MgZn5CdTe7 (Cm) by GW (G₀W₀@r²SCAN) → calculated band gap E_g 2.40 eV
Ni2TiCa (#123) by MS2 → average DOS within approximately ±0.2 eV of the Fermi level 0.700 states/eV per atom, mean magnitude of the group velocity on the Fermi surface 3.264 10⁵ m/s